γ-TiAl (P4/mmm), at 6 GPa
functional: DFT-PBEsol
lattice constant a: 2.755 Å
lattice constant c: 3.969 Å
density: 4.126 g/cm³
mean distance to the nearest neighbour: 2.755 Å
shortest distance from Ti to its first shell of neighbours: 2.755 Å
longest distance from Ti to its first shell of neighbours: 2.781 Å
measured: TiAl (tetragonal P4/mmm): a = 2.826, c = 4.074 Å (phase in multiphase Dy-doped Ti-Al alloy, XRD Rietveld refinement); TiAl (γ, P4/mmm) at ambient pressure: density = 3.7 g/cm³

Co7Cu3 intermetallic (Amm2), +2% axial strain in the [010] direction
functional: DFT-PBEsol
lattice constant a: 3.995 Å
lattice constant b: 2.503 Å
lattice constant c: 21.46 Å
density: 9.333 g/cm³
mean distance to the nearest neighbour: 2.442 Å
shortest distance from Co to its first shell of neighbours: 2.416 Å